Calculated properties

Crystal & Method & Remark & Dissociation energy at 0 K [eV] \\
\hline
gas-phase dissociation ZrCl2(NMe2)⁻ → ZrCl2 + NMe2⁻ & ωB97M-V//ωB97X-D3(BJ) & not checked against measurements & 4.45 \\
gas-phase dissociation SnCl3(OSiMe3)⁻ → SnCl3⁻ + OSiMe3 & ωB97M-V//ωB97X-D3(BJ) & not checked against measurements & 2.08 \\
unimolecular decomposition GeOF⁻ → O⁻ + GeF in vacuum & ωB97M-V//ωB97X-D3(BJ) & not checked against measurements & 5.79 \\
gas-phase dissociation TeHPh⁺ → TeH + Ph⁺ & ωB97M-V//ωB97X-D3(BJ) & not checked against measurements & 2.84 \\
the gas-phase dissociation CF2Cl⁻ → CF2 + Cl⁻ & ωB97M-V//ωB97X-D3(BJ) & not checked against measurements & 0.51 \\
unimolecular decomposition ZnFBr⁻ → Br⁻ + ZnF in vacuum & ωB97M-V//ωB97X-D3(BJ) & not checked against measurements & 1.63 \\
reaction IrCl(CO)⁺(g) → IrCl(g) + CO⁺(g) & ωB97M-V//ωB97X-D3(BJ) & not checked against measurements & 7.38 \\
gas-phase dissociation ZnMe(NiPr2)⁺ → Zn(NiPr2)⁺ + CH3 & ωB97M-V//ωB97X-D3(BJ) & not checked against measurements; a ground state's spin is unsure & 3.23 \\